At the DFT (PBEsol) level, RuCo₂Ni₂Si₁₀ in I4mm (P = 8 GPa) shows a cell length a of 3.729 Å, a c of 27.13 Å, a volumetric mass density of 5.433 g/cm3, a mean distance to the closest neighbouring atom of 2.279 Å, a minimum distance from Si to its nearest neighbors of 2.246 Å and a maximum first-shell bond length around silicon of 2.670 Å.
According to DFT (PBE), BaCaTi₂O₆ in P4mm has an atomic volume of 13.0 Å3/atom.
According to PW91, TiNbVN₃ in P-6m2 (ordered P-6m2 structure with 0% unlike-atom pairs) has an average DOS within approximately ±0.4 eV of the Fermi level of 0.447 states/eV per atom.
At the r²SCAN+D3(BJ) level, NbMo₃S₈ in Pmm2 (+4.5% [001] uniaxial strain, lateral dimensions fixed) shows an average DOS within approximately ±0.4 eV of the Fermi level of 0.215 states/eV per atom, a strain energy of 22.95 meV atom⁻¹ and a uniaxial stress (tension positive) of 8.874 GPa.
According to DFT (PBEsol), ZrAg in P4/nmm (on the lattice of TiAg) has a frequency of the lowest Γ-point optical mode (negative values denote imaginary frequencies) of 118.4 cm-1.
At the r2SCAN meta-GGA level, LiVOS in P3m1 shows an average Fermi velocity of 2.555 10⁵ m/s.
According to PBE+U, TiO₂ in Fd-3m ((001) biaxial strain, ε = -1.2%) (remark: doubtful) has a directionally averaged hole effective mass (harmonic mean) of 1.432 m_e. In the lab, unstrained TiO2 (anatase, I41/amd) shows a hole mass of 0.8 m_e.
According to DFT (PBEsol), SrAl₂SnO₆ in R32 has a volumetric mass density of 5.717 g/cm3, a mean distance to the closest neighbouring atom of 1.959 Å, a cell length a of 5.256 Å, a c of 12.98 Å and a Sn-site bond length averaged over the 3 nearest neighbours of 2.050 Å.
At the r2SCAN meta-GGA level, SrTlVF6 in P-31c shows a maximum local spin moment of 1.890 Bohr magnetons.
According to DFT-LDA, a freestanding sheet of MnFePBr has a net spin moment of 0.97 μB per atom.
According to MACE-MPA-0+D3(BJ) (machine-learned potential), GaAlN₂ in P3m1 ((0001) biaxial strain, ε = -1.5%) has an atomic volume of 10.7 Å3/atom.
According to PW91, SnCd₂Se₃ in I4/mmm ((100) biaxial strain, ε = -2.4%) has an average DOS within approximately ±0.2 eV of the Fermi level of 0.151 states/eV per atom.
According to LAK, beta-quartz GeO₂ (remark: doubtful: it includes the strain energy of another functional's geometry) has a relative energy E_rel (reference: Ima2 structure) of 30.47 meV atom⁻¹.
At the optB88-vdW level, Li₂F in P-3m1 (uniaxial strain ∥ [11-20]: +1.6%) (remark: doubtful) shows an average DOS within approximately ±0.2 eV of the Fermi level of 0.133 states/eV per atom.
At the DFT (PBEsol) level, TiZr₂NbSi₄ in Pmmm ((001) biaxial strain, ε = +2.4%) shows an average DOS within approximately ±0.2 eV of the Fermi level of 0.537 states/eV per atom, a strain energy of 8.383 meV atom⁻¹ and an avg. in-plane stress (+ = tension) of 3.636 GPa.
According to revPBE, alpha-MnS in Fm-3m (P = 3 GPa) (remark: not the ground state) has a net spin moment of 2.27 μB per atom.